First-principles data

formula & space group & method & result \\
\hline
Rh2SnSb & Pmc21 & r²SCAN & maximum ρλ over the transport axes 55.1 ×10⁻¹⁶ Ω m² \\
NbVMnNi9 & R3m & r²SCAN & maximum ρλ over the transport axes 56.1 ×10⁻¹⁶ Ω m²; current spin polarization 28 % \\
LaPt5Sn2 & Immm & r²SCAN & maximum ρλ over the transport axes 18.8 ×10⁻¹⁶ Ω m² \\
Ba3Zn2Ga4 & P-6m2 & r²SCAN & maximum ρλ over the transport axes 220 ×10⁻¹⁶ Ω m²; current spin polarization -6 % \\
TiPdPt2 & P4/mmm & r²SCAN & maximum ρλ over the transport axes 39.1 ×10⁻¹⁶ Ω m² \\
La3NiGa3Ge2 & P-62m & r²SCAN & maximum ρλ over the transport axes 25.5 ×10⁻¹⁶ Ω m² \\
Mo2Rh9Zn & P4/mmm & r²SCAN & maximum ρλ over the transport axes 15.9 ×10⁻¹⁶ Ω m² \\
V4Mo3Mn & P4/mmm & r²SCAN & maximum ρλ over the transport axes 29.1 ×10⁻¹⁶ Ω m² \\